D019 MoCo₃, substitutional iridium on the molybdenum site (Ir_Mo), 1 in 6 by PBEsol+DMFT => maximum long-time d-shell magnetic moment in the paramagnetic phase 0.327 μB, maximum instantaneous local moment of a d shell 1.776 μB
CoAgAl₅ in Cm by PBEsol+DMFT => maximum long-time d-shell magnetic moment in the paramagnetic phase 0.342 μB, maximum instantaneous local moment of a d shell 1.381 μB, quasiparticle mass enhancement 1.421
Ti₂ZnO in Cmcm by PBEsol+DMFT => maximum long-time d-shell magnetic moment in the paramagnetic phase 0.269 μB, maximum instantaneous local moment of a d shell 1.688 μB, quasiparticle mass enhancement 1.301
CrRhAs(101̄0) in P6̄2m, 11.1 Å film by PBEsol+DMFT (remark: not the ground state) => maximum long-time d-shell magnetic moment in the paramagnetic phase 4.246 μB, maximum instantaneous local moment of a d shell 4.346 μB